{"compound": "(101) facet of SiO2 (α-cristobalite) terminated by NH2 at an areal density of 4.9 nm⁻²", "system": "band of the symmetric N-H stretch of weakly hydrogen-bonded NH2 bonded to Si (one mode per cell) at the reacting site before the step N-H* + SiMe3(NMe2) → N-SiMe3* + HNMe2, cell area 1.6 nm²", "method": "r²SCAN+rVV10", "remark": "such values missed their lab check in r2SCAN+rVV10; one of several forms of this termination; rough for a hydrogen-bonded group", "ν_anh (Morse estimate) [1/cm]": 3297}
{"compound": "amorphous InGaZnO4 quenched at 270 K/ps", "system": "O atom (neighbours Ga at 1.84 Å (which has 4 O), In at 2.05 Å (4 O), In at 2.20 Å (6 O)), defect-free quenched configuration #2, spectral broadening 1 eV, measured ZnO peak used as the energy calibration standard", "method": "r²SCAN with half a core hole", "remark": "not checked against measurements; a learned potential made the glass", "O K-edge σ_abs at peak 1 of 3 [Mb]": 1.04, "peak absorption cross section at the oxygen K edge (2nd peak out of 3) [Mb]": 1.01, "photoabsorption cross-section σ at the 3rd of 3 O K-edge peaks [Mb]": 0.44}